Calculations on LiLuRhSb in F-43m (keeping the LiScRhSb lattice) with GGA-PBEsol yield a bulk modulus B<sub>0</sub> of 146 GPa.

Calculations on RePd<sub>2</sub>Co in I4/mmm with r²SCAN yield a bulk modulus B<sub>0</sub> of 273 GPa.

Calculations on Ba<sub>3</sub>ZnAlSn<sub>2</sub> in Imm2 with PET-MAD-S 1.6 (machine-learned potential) yield a bulk modulus B<sub>0</sub> of 32 GPa.

With r²SCAN, we obtain for LaCN2F in Cmcm a bulk modulus B<sub>0</sub> of 106 GPa.

Calculations on RbMnVF<sub>6</sub> in P312 with MACE-MPA-0 (machine-learned potential) yield a bulk modulus B<sub>0</sub> of 25 GPa.

Calculations on YLuZr<sub>6</sub>Cu<sub>4</sub> in I4mm with MACE-MPA-0 (machine-learned potential) yield a bulk modulus B<sub>0</sub> of 85 GPa.

With PET-MAD-S 1.6 (machine-learned potential), we obtain for Ag<sub>2</sub>HgSnS<sub>2</sub>Te<sub>2</sub> in Fmm2 a bulk modulus B<sub>0</sub> of 45 GPa.

With PET-MAD-S 1.6 (machine-learned potential), we obtain for NaHgS in C2/m (keeping the NaHgSe lattice) a bulk modulus B<sub>0</sub> of 12 GPa.

Calculations on ThSnSe3 in P21/m with MACE-MPA-0 (machine-learned potential) yield a bulk modulus B<sub>0</sub> of 36 GPa.

With PET-OMat-S (machine-learned potential), we obtain for Mo4V5CrCo2 in C2/m a bulk modulus B<sub>0</sub> of 205 GPa.

Calculations on Ba3SnTe4 in Pmm2 with r²SCAN yield a bulk modulus B<sub>0</sub> of 30 GPa.

With SevenNet-0 (machine-learned potential), we obtain for LaCu<sub>2</sub>BiO<sub>2</sub>Se<sub>2</sub> in Cmm2 a bulk modulus B<sub>0</sub> of 72 GPa.

Calculations on SrPtPb in P63/mmc with MACE-MPA-0 (machine-learned potential) yield a bulk modulus B<sub>0</sub> of 47 GPa.

Calculations on IrNi2Si4 in R-3m with MACE-MPA-0 (machine-learned potential) yield a bulk modulus B<sub>0</sub> of 175 GPa.

Calculations on Hf<sub>4</sub>Ru<sub>5</sub>Zn in P4/mmm with MACE-MPA-0 (machine-learned potential) yield a bulk modulus B<sub>0</sub> of 197 GPa.

Calculations on AmBr2 in P21/c with r²SCAN yield a bulk modulus B<sub>0</sub> of 20 GPa.